With r2SCAN+rVV10, we obtain for a surface F atom (bonded to Al; 0.1 Å below the adsorbate-free surface's top heavy atom; one of 4 alike) beside intact adsorbed Hf(NMe2)4 on AlN(0001) slab with three F adatoms per four first-layer Al atoms (surface coverage 1.00 nm⁻²) (remark: the slab has an unscreened polarization field; partly dissociated, with a bond stretched by over 18%; a bond of the surface opens) a d_F-Al of 1.66 Å.